{"formula": "clean α-Al2O3(0001) surface", "case": "ligand transfer O* + SiF4 → O-SiF3* + F*, which hands F to a top Al atom (originally bonded to 3 O), periodic surface cell, 1.37 nm² in area", "xc": "r2SCAN+rVV10", "remark": "the saddle may be that of another motion", "Bader charge of the reacting O atom at the transition state [e]": -1.71, "Bader charge of the reacting Al atom at the transition state [e]": 2.59, "Bader charge of the reacting Si atom at the transition state [e]": 3.35, "Bader charge of the reacting F atom at the transition state [e]": -0.88}
{"formula": "OH-terminated amorphous SiO2 (4.1 OH nm⁻²)", "case": "etch step (*O)3SiF + COF2(g) → (*O)2SiF2 + *OCOF (COF2 breaking the Si-O back bond), at the Si atom initially bonded to one F (1.58 Å) and three O (1.60, 1.61, 1.63 Å), 1.63 Å bond cleaved, 1.45 nm² surface cell", "xc": "r2SCAN+rVV10", "remark": "one patch of a glass that a learned potential made; one site of one small amorphous model; the reference surface relaxed to a lower form; the surface is metastable, as it has a lower form; charges from the smooth valence density", "Bader charge of the reacting O atom at the transition state [e]": -1.41, "Bader charge of the reacting Si atom at the transition state [e]": 3.28, "Bader charge of the reacting C atom at the transition state [e]": 2.24, "Bader charge of the reacting F atom at the transition state [e]": -0.67}
{"formula": "amorphous HfO2 surface with an OH density of 6.7 nm⁻²", "case": "reaction O-[C3H9Si]* + Hf(NMe2)4 → O-Hf(NMe2)3* + [C3H9Si]NMe2 (Hf(NMe2)4 = tetrakis(dimethylamido)hafnium) at a full inhibitor layer of methoxytrimethylsilane (bound by SiMe3(OMe) + H* → SiC3H9* + CH4O; 2.5 per nm²), less one molecule per cell,, 1.19 nm² of surface per supercell", "xc": "r2SCAN+rVV10", "remark": "one patch of a glass that a learned potential made", "Bader charge of the reacting O atom at the transition state [e]": -1.39, "Bader charge of the reacting Si atom at the transition state [e]": 2.94, "Bader charge of the reacting Hf atom at the transition state [e]": 2.49, "Bader charge of the reacting N atom at the transition state [e]": -1.42}